First-principles data

Formula; Space group; System; Theory; Remark; Result
corundum (aluminum(III) oxide); -; iridium at an interstitial site (Ir(i)), total magnetic moment 0 μB for q = +1 and 1 μB for q = 0; HISS; "one charge is never the lowest (negative U); such values missed their lab check"; "vertical luminescence energy for conduction-band electron capture, initial defect charge +1 0.95 eV; vertical absorption energy for exciting an electron from the defect at charge 0 to the conduction band 5.44 eV; Eem for hole capture at q = 0 (vertical, if radiative) 4.00 eV; vertical optical transition energy for hole ionization at q = +1 8.49 eV"
the gas-phase dissociative ionization e⁻ + CH2FCH2 → CH2F + CH2⁺ + 2 e⁻; -; parent molecule: 2-fluoroethyl radical; ωB97M-V//ωB97X-D3(BJ); not checked against measurements; thermodynamic energy threshold E_thr at 0 K 14.58 eV
orthorhombic hafnium(IV) oxide (HfO2); Pca2_1; complex formed by silicon at the hafnium position and silicon at the hafnium position (Si(Hf)–Si(Hf)), lowest-energy configuration for each charge state; DD-r2SCAN; not checked against measurements; "P_min (q = 0), lowest principal value of the elastic dipole tensor Pij (P > 0 for expansion) -30.7 eV; middle principal value of the elastic dipole tensor Pij at q = 0 (positive = expands the crystal) -17.1 eV; P1 in the 0 charge state (elastic dipole principal values ordered P1 ≥ P2 ≥ P3, positive for dilatation of the crystal) 8.3 eV"
CuAu-I ordered InGaAs2; P-4m2; niobium at the gallium position (Nb(Ga)), total magnetic moment 1 μB for q = +1 and 2 μB for q = 0; HSE06 + one-dimensional multiphonon theory; "other routes probably dominate; such values missed their lab check badly, and real capture can be far faster"; "direct nonradiative multiphonon electron capture cross section at T = 300 K, initial charge state +1 7.9e-22 cm²; direct nonradiative multiphonon electron capture cross section at T = 150 K, initial charge state +1 9.1e-22 cm²; direct nonradiative multiphonon electron capture cross section at T = 450 K, initial charge state +1 6.7e-22 cm²; electron capture coefficient Cn at 300 K by direct multiphonon capture, initial charge state +1 4.8e-14 cm³/s; Eσ for electron capture near 300 K, initial charge state q = +1 -0.01 eV"
MoO2Cl···SiH3Cl product complex formed by gas-phase abstraction from MoO2Cl2 by SiH3; -; multiplicity: doublet; r2SCAN-D4//ωB97X-D3(BJ); not checked against measurements; enthalpy at 298 K with respect to the infinitely separated reactants -61.6 kJ/mol
W(CH3)3 on W(110); -; -; r2SCAN+rVV10//rev-vdW-DF2; the same calculation in rev-vdW-DF2 missed its lab check; formation energy referenced to solid W and gas-phase CH4 and H2 1.41 eV
the (001) surface of brookite (Pbca) TiO2; -; long axis a, with water at a chemical potential of -1.5 eV from a free molecule's energy at 0 K, lowest termination found; r2SCAN+rVV10; this method missed its lab check; surface energy 1.39 J/m²
α-cristobalite SiO2(101) surface with a single-silanol density of 4.9 nm⁻²; -; "reaction O-MoCl4* + H2O + H2O → O-MoCl3(OH)* + HCl + H2O (co-reactant's ligand exchange; following O-H* + MoCl5 → O-MoCl4* + HCl; the grafted Mo is bonded to one O of the surface), lateral cell area of 1.63 nm²"; r2SCAN+rVV10; -; length of the newly formed Mo-O bond in the product 1.87 Å
oxygen interstitial (O_i) in a-In-Ga-Zn-O with In:Ga:Zn = 2:3:1; -; at a site where it rests at charge 0 as a peroxide ion, with O bonded to In at 2.12 Å, In at 2.19 Å, and O bonded to Ga at 2.00 Å, Ga at 2.03 Å; HSE06 (relaxed in HSE06); "a learned potential made the glass; not checked against measurements, and a related check on crystals missed; the RPA puts such levels lower in energy; one site in one model"; (0/-2) level's depth below the conduction band minimum 1.23 eV
Si–O bond scission in Si(OH)2F-OSiH3, a molecular model of SiO2, via acidic hydrolysis with H3O⁺ in water; -; associative attack at 1 molar etchant, with 2 more water molecules included explicitly; B3LYP-D4/C-PCM; "this method missed its lab check; probably too high, as the hydronium must stay beside the bond"; free energy difference at 25 °C between the two points that fix the ωB97M-V barrier (upper minus lower) 88.2 kJ/mol
(Gd,Ce):ZrO2, tetragonal P42/nmc, 12.5% Gd plus 6.25% Ce cation-site substitution with compensating vacancies on 3.12% of O sites; -; relaxed lattice parameters and positions (zero stress), one Zr26Gd4Ce2O62 SQS, no configurational averaging; r2SCAN+rVV10; "not checked against measurements; the tetragonal cell is distorted, and is tetragonal only on average"; ⟨ε∞⟩ 5.08
hexagonal tungsten monocarbide (WC); P-6m2; WC-type, uniaxial tension along [10-10], other stress components relaxed; DFT (PBEsol); not checked against measurements; critical engineering strain εc at peak tensile stress 22.5 %